First-principles data

formula  space group  system  theory  remark  result
SrLaAu2P2  P-3m1  -3.6% uniaxial strain along [11-20], other dimensions held  DFT (PBEsol)  without LO-TO splitting  top optical phonon 297 cm-1
AgIn2AsTe2  I-4m2  -  HSE06 hybrid DFT  -  energy of formation -0.39 eV/atom
Ir2MnAl  P4/mmm  -  HSE03  -  net moment 1.12 μB/atom
ScBiO3  Cc  under biaxial strain of +3% in the (001) plane, other dimensions fixed  PET-OMAD-S (machine-learned potential)  -  lowest optical phonon at the zone centre (negative if imaginary) 25.93 cm⁻¹
RbLaO2  P63/mmc  -  r2SCAN meta-GGA  -  density 5.388 g/cm³; mean distance to the nearest neighbour 2.597 Å; lattice constant a 3.732 Å; lattice constant c 13.10 Å; mean distance from the Rb site to its 6 nearest neighbours 2.994 Å
CaAgZnAl2  Imm2  -  PET-MAD-S 1.6 (machine-learned potential)  without LO-TO splitting  top optical phonon 323 cm-1
SrLa2S2F4  I4/mmm  -  evGW0@PBEsol  -  computed smallest direct gap 3.791 eV
NaBrF2  P63/mmc  -1.5% axial strain in the [0001] direction  rSCAN  -  computed smallest direct gap 1.934 eV
GaAlBAs3  Imm2  -  HSE06 hybrid DFT  -  computed smallest direct gap 1.489 eV
BeCd2O3  Imm2  -1.6% biaxial strain in the (001) plane  HSE06 hybrid DFT  -  computed smallest direct gap 1.945 eV; energy relative to the unstrained cell 2.421 meV/atom; mean in-plane stress, positive in tension -2.006 GPa
Ni5AuPd2  Cmmm  -  DFT (PBEsol)  -  net moment 0.47 μB/atom
Zn3CdAs8  P-3m1  -  DFT-LDA  -  energy of formation 0.10 eV/atom
Sc3NiCu2  Cmmm  -  vdW-DF3-opt2  -  density of states within about 0.2 eV of the Fermi level 0.705 states/eV per atom
CsTlGeCl5Br  Imm2  -  r2SCAN meta-GGA  -  lowest optical phonon at the zone centre (negative if imaginary) 12.27 cm⁻¹; mean electronic relative permittivity 3.296; long-wavelength refractive index (mean over directions) 1.815
SrCaZnAs2  Cmc21  -0.8% biaxial strain in the (100) plane  PET-OMAD-S (machine-learned potential)  -  energy relative to the unstrained cell 0.794 meV/atom; mean in-plane stress, positive in tension -0.641 GPa
Hf2Ti2SSe7  P3m1  -1% biaxial strain in the (0001) plane  rVV10  -  lowest optical phonon at the zone centre (negative if imaginary) 16.65 cm⁻¹